{"compound": "Al7BN8", "space_group": "Cm", "system": "vanadium dopant on an Al site, an ordered alloy, on the 4b site with 4 N neighbours at a mean 1.90 Å", "method": "DD-RSH-CAM", "minimum V–N interatomic distance in charge state -4 [Å]": 2.04, "V dopant offset from the lattice site at q = -4 [Å]": 0.28}